First-principles data

Task: estimate the rev-vdW-DF2 result for the reaction HF* + O* → OH* + F* on W(110).
Answer: d(F–H) at the transition state for the bond being cleaved 1.10 Å, TS H···O distance (bond formation) 1.28 Å, ν_imag of the transition state (magnitude, slab frozen) 313 cm⁻¹, net Bader charge of the adsorbate at the transition state -1.24 e and zero-point energy contribution to the forward activation barrier -0.02 eV

Q: What does rev-vdW-DF2 give for the surface reaction *HF → *F + *H on the Mo(110) surface already carrying 7.1 fluorine atoms per nm² (surface cell area 1.12 nm²)?
A: The d(F–H) at the transition state for the bond being cleaved is 1.21 Å, the ν_imag of the transition state (magnitude, slab frozen) is 1019 cm⁻¹, the net Bader charge of the adsorbate at the transition state is -0.43 e and the zero-point energy contribution to the forward activation barrier is -0.16 eV.

Q: What does rev-vdW-DF2 give for the reaction HF* + O* → OH* + F* on Cu(111)?
A: The d(F–H) at the transition state for the bond being cleaved is 1.16 Å, the TS H···O distance (bond formation) is 1.22 Å, the ν_imag of the transition state (magnitude, slab frozen) is 492 cm⁻¹, the net Bader charge of the adsorbate at the transition state is -1.15 e and the zero-point energy contribution to the forward activation barrier is -0.05 eV.

Task: estimate the rev-vdW-DF2 result for the reaction HF* → F* + H* on Mo/Si-terminated tetragonal MoSi2(110).
Answer: d(F–H) at the transition state for the bond being cleaved 1.29 Å, ν_imag of the transition state (magnitude, slab frozen) 1061 cm⁻¹, net Bader charge of the adsorbate at the transition state -0.57 e and zero-point energy contribution to the forward activation barrier -0.13 eV